Simulation summary

At the TASK level, an N dangling bond (backed by two Si) near the interface of Si3N4 on GaN(1-100) (depth in a-Si3N4 = 1.5 Å, relative to interface 1) (remark: one site in one model; the same calculation in HSE06 missed its lab check) shows an effective U for charge state 0 of 0.94 eV. At the HISS level, a near-interface Ge vacancy in Al2O3/Ge(001) (0.6 Å into the Ge from interface 1, the upper (001) face of Ge against Al2O3, at a site bonded to 2 Ge + 2 O) (remark: one site in one model; includes a wider rearrangement of the stack; the carrier is trapped on other atoms nearby; its rebonding leaves an atom further out short of a bond; not converged with the cell's size; the same calculation in HSE06 missed its lab check) shows an effective U for charge state -1 of 0.62 eV. At the HSE06 level, a near-interface Si vacancy in Si4O5N2/Si(001) (3.4 Å into Si from interface 1, 4-fold Si-coordinated site) (remark: one site in one model; a nearby site is lower; a lower state of another sort isn't counted; a broken-symmetry spin state; this method missed its lab check) shows an effective U for charge state +1 of 0.22 eV and an effective U for charge state 0 of 0.65 eV. At the HISS level, an O vacancy near the a-HfO2/monolayer-WSe2 interface (a-HfO2 side, 5.2 Å from interface 1, site with 4 Hf nearest neighbors) (remark: one site in one model; a nearby site is lower; a lower state of another sort isn't counted; a lower structure may be missing; the same calculation in HSE06 missed its lab check) shows an effective U for charge state +1 of -0.14 eV. At the HISS level, a polar-face SiO2/4H-SiC structure with one Si atom near the interface replaced by As (2.5 Å into the amorphous SiO2 from interface 2, the C face, (000-1), of 4H-SiC against SiO2, at a site bonded to 1 C + 3 O) (remark: one site in one model; its depth differs with its charge; the same calculation in HSE06 missed its lab check) shows an effective U for charge state 0 of 0.65 eV. At the HSE06 level, a near-interface V_Ga at the Al2O3/In0.5Ga0.5As(001) interface, As-terminated (8.3 Å from interface 1 toward the In0.5Ga0.5As bulk, top As-terminated (001) In0.5Ga0.5As/Al2O3 boundary, bonds to 4 As) (remark: one site in one model; the defect moves or rebonds away from this site; not converged with the cell's size; a broken-symmetry spin state; this method missed its lab check) shows an effective U for charge state 0 of -0.13 eV and an effective U for charge state -1 of -0.60 eV. According to HSE06, interstitial H near the interface of ZrO2/SiO2 on Si(001) (2.1 Å into the amorphous SiO2 from interface 2, the first interface of SiO2 with ZrO2, bonded to 1 O at charge +1, bonded to 1 Zr at charge -1) (remark: one site in one model; this method missed its lab check) has an effective U for charge state 0 of -4.26 eV. At the r2SCAN level, an O vacancy near the interface of GeO2 on Ge(001) (2.7 Å into the amorphous GeO2 from interface 1, at a site bonded to 2 Ge) (remark: one site in one model; includes a wider rearrangement of the stack; the carrier is trapped on other atoms nearby; its rebonding leaves an atom further out short of a bond; not converged with the cell's size; a charge may be bound only by the small cell; the same calculation in HSE06 missed its lab check) shows an effective U for charge state -1 of -0.67 eV. At the r2SCAN level, Zn_Hf point defect close to the interface of amorphous HfO2 on amorphous InGa3Zn2O8 (a-HfO2 side, 1.0 Å from interface 1, site with 5 O nearest neighbors) (remark: one site in one model; involves a charge at which the stack's own anions bond to each other; not converged with the cell's size; the same calculation in HSE06 missed its lab check) shows an effective U for charge state -1 of -0.69 eV. At the HSE06 level, In on P's site near the interface of Al2O3 on In-terminated InP(001) (7.8 Å into the InP from interface 2, the lower cation-terminated (001) face of InP against Al2O3, at a site bonded to 4 In) (remark: one site in one model; includes a wider rearrangement of the stack; this method missed its lab check) shows an effective U for charge state +2 of 0.28 eV. At the HSE06 (relaxed in HSE06) level, interstitial O in amorphous InGaZnO4 of low density (4.75 g/cm³) (at a site where it rests at charge 0 as a peroxide ion, with O bonded to Zn at 1.92 Å, In at 2.20 Å, and O bonded to In at 2.14 Å, In at 2.31 Å) (remark: a learned potential made the glass; not checked against measurements, and a related check on crystals missed; one site in one model; includes a lasting rearrangement of the glass) shows a correlation energy U of -1.08 eV. At the HISS level, a near-interface Si vacancy in HfSiO4/Si(001) (0.4 Å into the Si from interface 1, the upper (001) face of Si against HfSiO4, at a site bonded to 2 O + 2 Si) (remark: one site in one model; includes a wider rearrangement of the stack; not converged with the cell's size; the same calculation in HSE06 missed its lab check) shows an effective U for charge state -1 of -0.53 eV.